First-principles data

| formula | space group | case | theory | remark | result | measured |
|---|---|---|---|---|---|---|
| Zn5SeS4 | I-4m2 | - | Boltzmann equation in r²SCAN | - | proportion of κL due to wave-like phonon tunnelling at 300 K (Boltzmann equation, r2SCAN) 1.06 %; r2SCAN Boltzmann-transport lattice thermal conductivity anisotropy (highest/lowest direction) at 300 K 1.33; worst-direction phonon thermal conductivity kph at 300 K (Boltzmann transport, r2SCAN) 14.87 W/(m·K); r2SCAN BTE mode-averaged phonon linewidth normalized by frequency at 300 K 1.63 %; average κL at 300 K (BTE, r2SCAN) 18.12 W/(m·K) | - |
| tetragonal magnesium gallium oxide (MgGa2O4) | No. 91 | temperature: 300, grain: 50, mass of: Mg, mass: 50.9 | Boltzmann equation in PET-OMat, on a structure that the potential relaxed and DFT didn't, with Mg's mass set to 50.9 | - | mean phonon thermal conductivity at 300 K from ML-potential Boltzmann transport with mass substitution on one element 24.10 W/(m·K); lattice thermal conductivity along the most conductive direction at 300 K from the Boltzmann transport equation (machine-learned potential, atomic mass of one element changed) 25.77 W/(m·K); phonon thermal conductivity κph in the lowest-κ direction at 300 K, from the Boltzmann equation with an ML potential and a modified mass for one element 23.27 W/(m·K); MLIP-BTE phonon thermal conductivity anisotropy factor (highest/lowest direction) at 300 K with one element's atomic mass modified 1.11; isotopically pure κ_lat at 300 K (orientational average, phonon BTE, machine-learned force field, mass substitution on one element) 24.50 W/(m·K); average fractional linewidth Γ/ω at T = 300 K from the ML-potential phonon BTE with a fictitious mass for one atomic species 1.25 % | - |
| orthorhombic GeS2 | Fdd2 | gap: HSE06, wavelength: 589, thickness: 500 | an independent-particle absorption spectrum (r²SCAN, shifted to HSE06's gap) | - | theoretical blueshift of the optical absorption onset from the electronic band gap 0.09 eV; refractive index at 589 nm 2.38; birefringence at 589 nm 0.059 | refractive index 2.25 (orthorhombic, single crystal, least principal value, yellow light) |
| In4Se | I4/m | (231) surface | r²SCAN+rVV10 | perhaps lowered by a distortion | surface energy γ 0.36 J/m² | - |